formation of HF* and Al* from AlF* and H* on Ru(0001) by harmonic transition-state theory on r2SCAN+rVV10//rev-vdW-DF2 (remark: the same calculation in rev-vdW-DF2 missed its lab check on barriers; only an estimate, as no saddle converged) → base-10 logarithm of the per-site forward rate constant in s⁻¹ at 200 °C and unit coverages -14.4, base-10 logarithm of the per-site forward rate constant in s⁻¹ at 300 °C and unit coverages -9.3, base-10 logarithm of the per-site forward rate constant in s⁻¹ at 400 °C and unit coverages -5.7, log10 of the reverse rate constant in s⁻¹ at 300 °C, per site at unit coverages 12.8
reaction Mo(C2H4)Cp2Cl* → MoCp2Cl* + C2H4* on Mo(110) by harmonic transition-state theory on r2SCAN+rVV10//rev-vdW-DF2 (remark: the same calculation in rev-vdW-DF2 missed its lab check on barriers) → lg(k_fwd/s⁻¹) at 200 °C 6.7, lg(k_fwd/s⁻¹) at 300 °C 7.8, lg(k_fwd/s⁻¹) at 400 °C 8.6, log10 of the reverse rate constant in s⁻¹ at 300 °C, per site at unit coverages 8.0